compound  functional  ΔE vs. initial structure [eV]
Si: silicon with 1 B, 1 O and 1 H added, and 2 Si removed, structure 7efd51  r2SCAN  -0.72
configuration 270073 of the GaN (10−10) face with 4 magnesium atom(s) added and 3 gallium atom(s) removed  Ours   (PBEsol)  0.26
SiO2: α-quartz with 1 N and 2 Si added, and 1 O removed, in charge state −1, structure 263fb5  r2SCAN  -1.80
HfO2: polar orthorhombic HfO2 with 1 Al added, and 1 Hf and 2 O removed, in charge state +1, structure eacc19  Ours   (PBEsol)  -0.03
Cu: the Cu(111) surface with 1 O and 1 Si added, structure f64cc2  r2SCAN  -0.14